Formula, Symmetry, System, Theory, Work function [eV], experiment
(001)-oriented LaCu3 surface, "P2_1/m, No. 11", -, r²SCAN+rVV10, 3.4, -
(110)-oriented Ti2MoSi surface, "F-43m, No. 216", -, r2SCAN, 4.1, -
(21-30)-oriented AgSe surface, "P6_3mc, No. 186", -, r2SCAN, 5.5, -
(101)-oriented TbScFe2Si4 surface, "P2_1/m, No. 11", nonmagnetic calculation, r2SCAN, 4.1, -
(111)-oriented ZrCo2Si2 surface, "Pbcm, No. 57", -, r2SCAN, 3.7, -
(10-16)-oriented ZnRe3N6 surface, "P6_3/mcm, No. 193", -, PBEsol, 5.6, -
(010)-oriented Ce2TaC2 surface, "Immm, No. 71", -, r2SCAN, 3.1, -
(0001)-oriented Bi2Sb2Te7 surface, "R-3m, No. 166", -, r²SCAN+D4, 5.3, -
(111)-oriented La3IrC4 surface, "C2/m, No. 12", -, r²SCAN+rVV10, 2.8, -
(10-10)-oriented Sc2Ta2W3Re2 surface, "P-3m1, No. 164", -, r²SCAN+rVV10, 3.6, -
(331)-oriented fcc Tm surface, -, -, r2SCAN, 3.1, "Tm (hcp, P63/mmc): work function 3.12 eV (thermionic)"
Bi3Cu4O4S4, I4/mmm, (001) surface, r²SCAN+rVV10, 6.2, -
(001)-oriented Zr2Te surface, "P4/nmm, No. 129", -, r²SCAN+rVV10, 4.1, -
(110)-oriented TbCoGe2 surface, "Cmcm, No. 63", nonmagnetic calculation, r2SCAN, 3.5, -
Nb6Tc7Al, R-3, (10-11) surface, r2SCAN, 4.1, -
(001)-oriented NbMoAs2S4 surface, "P2_1/m, No. 11", -, r2SCAN, 6.2, -